Simulation summary

Formula & Symmetry & System & Theory & Remark & Result \\
\hline
AuCu3Sn4 & P2/m & +0.5% biaxial strain in the (001) plane & PBEsol & - & near-Fermi-level density of states (DOS, window half-width ≈ 0.2 eV) 0.325 states/eV per atom; average in-plane stress (σ_xx + σ_yy)/2 (tensile > 0) 0.484 GPa \\
AuCuSn2 & Pnnm & - & PBE & - & near-Fermi-level density of states (DOS, window half-width ≈ 0.2 eV) 0.324 states/eV per atom \\
MoVS3Se & P3m1 & -0.75% [1-100] uniaxial strain & PBE+D3(BJ) & - & near-Fermi-level density of states (DOS, window half-width ≈ 0.2 eV) 0.239 states/eV per atom; spin polarisation near the Fermi level -27.60 %; maximum local spin moment 0.718 μB; energy difference ΔE with respect to the unstrained lattice 0.617 meV per atom; σ (uniaxial, tension positive) -1.361 GPa \\
IrNi2CuAl2 & P-4m2 & at the lattice parameters of IrPt2CuAl2 & revPBE & doubtful & near-Fermi-level density of states (DOS, window half-width ≈ 0.2 eV) 0.870 states/eV per atom \\